trigonal GaRu3Ti2 (No. 164), Ti(Ga)^{0}, 36-atom supercell, elemental reference states
functional: SOGGA
remark: doubtful: it includes the strain energy of another functional's geometry
energy of formation: -0.53 eV

HfPtNiZn (F-43m), neutral Pt-on-Hf antisite, 32-atom cell, from the pure elements
functional: DFT (PBEsol)
energy of formation: 1.68 eV

rhombohedral CuK2Rb3Sb2 (No. 166), Ba(Rb) (next to 3 Cu, 4 K, 4 Rb and 3 Sb), 1-in-12 replacement
functional: HSE06 hybrid DFT
calculated largest energy gap near the Fermi level: 1.242 eV
calculated gap between the highest occupied and lowest unoccupied levels: 0.000 eV

Co2Si (Pnma), (110) surface, 8.8 Å film
functional: DFT (PBEsol)
near-Fermi-level density of states (DOS, window half-width ≈ 0.2 eV): 1.041 states/eV per atom
spin polarisation near the Fermi level: -33.90 %
largest on-site spin moment: 1.049 μB

Mg3HfNi4 (P4/mmm), (110) surface, 6.5 Å film
functional: HISS
remark: doubtful
near-Fermi-level density of states (DOS, window half-width ≈ 0.2 eV): 0.296 states/eV per atom

β1-AlCu3, Cr(Al), 1-in-8 replacement
functional: MS-PBEl
remark: doubtful: it includes the strain energy of another functional's geometry
substitution energy E_sub: 1.58 eV

triclinic Ag3Al4Zn4 (No. 2), (100)-oriented surface, thickness t = 14.1 Å
functional: r²SCAN+SOC
remark: doubtful: it includes the strain energy of another functional's geometry
surface energy per unit area: 1.06 J/m2

rhombohedral Al7P4Sb3 (No. 146), P(Sb)^{0}, 42-atom supercell, elemental reference states
functional: HSE06 hybrid DFT
remark: doubtful: it includes the strain energy of another functional's geometry
energy of formation: -0.77 eV